First-principles data

| Compound | Case | Method | Remark | Lower bound on the transition state's imaginary frequency [cm-1] |
|---|---|---|---|---|
| amorphous SiO2 with 4.1 OH per nm² | reaction O-H* + SiMe(NMe2)3 → O-SiMe(NMe2)2* + HNMe2 (first ligand exchange), 1.45 nm² cell | r2SCAN+rVV10 | one patch of a glass that a learned potential made; so low a frequency is only rough | 108 |